Computed values

Compound  Symmetry  Theory  Remark  Result  experiment
copper(II) gallate  I4₁/amd, #141  r2SCAN+U  -  energy above hull 51 meV/atom; density 6.20 g/cm³  CuGa2O4 (spinel, Fd-3m): density = 6.17 g/cm³ (X-ray density)
MgCl₂·2H₂O  C2/m, #12  r2SCAN+rVV10 shifted to the HSE06 gap  -  refractive index at long wavelengths 1.60; electronic permittivity 2.57; refractive index at 589 nm 1.62; birefringence at long wavelengths 0.076; birefringence at 589 nm 0.077; Abbe number 60  -
Cs₂InLiP₂  Ibam, #72  r2SCAN+rVV10  -  quadrupole coupling size (Li) 0.100 MHz; highest NQR line (Li) 0.053 MHz; field gradient Vzz (In) -1.77 ×10²¹ V/m²; field gradient's asymmetry (In) 0.11; quadrupole coupling size (In) 33.1 MHz; highest NQR line (In) 5.51 MHz  -
Ba₈CuGa₂  C2/m, #12  r²SCAN  -  volume 43.4 Å³ per atom  -
GaRuSc  Imma, #74  r²SCAN  metallic, and in good metals electrons carry most of the heat  bulk over shear modulus 2.40; longitudinal sound speed 5.60 km/s; transverse sound speed 2.90 km/s; mean sound speed 3.24 km/s; Debye temperature 380 K; minimum lattice thermal conductivity 0.98 W/(m K)  -
Rb3CeF6  Fm-3m  r2SCAN+U  -  field gradient Vzz (Ce) 0.00 ×10²¹ V/m²; field gradient Vzz (F) -1.65 ×10²¹ V/m²; field gradient's asymmetry (F) 0.00  -
GaNi₃Y₃  Cmcm, #63  r²SCAN  -  interband ε2 (0.5 eV) 92; interband ε2 (0.75 eV) 57; interband ε2 (1 eV) 37; interband ε2 (1.25 eV) 26; interband ε2 (1.5 eV) 21; interband ε2 (2 eV) 17  -
Li₃O₄Ru  P2/c, #13  r²SCAN  -  field gradient Vzz (Ru) 1.35 ×10²¹ V/m²; field gradient's asymmetry (Ru) 0.45; quadrupole coupling size (Ru) 15.0 MHz; highest NQR line (Ru) 4.35 MHz  -